First-principles data

Crystal  System  Functional  Remark  Shift of the vacuum level from the unmodified surface (against the potential deep in the slab) [eV]
rearranged bare monoclinic HfO2(001) after adsorption of 11.4 HCl/nm²  1.05 nm^2 surface supercell  r²SCAN+rVV10  a rebuilt layer, which a real surface needn't reach  0.30
H-terminated Si(100)-(2×1), one H per dimer atom, with 0.8 HCl per nm² adsorbed  1.18 nm^2 surface supercell  rev-vdW-DF2//r²SCAN+rVV10  a rebuilt layer, which a real surface needn't reach; r2SCAN+rVV10 missed its lab check on level shifts  0.20